| formula | case | theory | remark | energy of the final state relative to the neutral site alone and HF in the gas [eV] |
|---|---|---|---|---|
| near-interface O vacancy in HfO2/SiO2/strained Si0.75Ge0.25(001) (in-plane lattice constant of Si) | 0.7 Å into the amorphous SiO2 from interface 1, the upper (001) face of Si0.75Ge0.25 against SiO2, total charge 0, reaction: Si-Si + HF → Si-F + H-Si | HISS | one path at one site in one model; the products have a lower arrangement; not checked against measurements | -1.92 |
| regular Al-O bond near the interface of an amorphous Al2O3 film on SnO(001) | 0.4 Å into the amorphous Al2O3 from interface 1, total charge 0, reaction: Al-O + HF → Al-F + H-O | r2SCAN+rVV10 | one path at one site in one model; the bonds that change differ from those named; an end point may not be fully relaxed; may include a change elsewhere in the stack; not checked against measurements | -1.05 |